- Mg2ZnN2 (space group I4/mmm): G0W0@r2SCAN (with r2SCAN's spin-orbit coupling added) computed lowest direct energy gap at the G0W0 level including spin–orbit interaction 3.89 eV, computed G₀W₀+SOC gap difference E_g(direct) − E_g(fundamental) 0.76 eV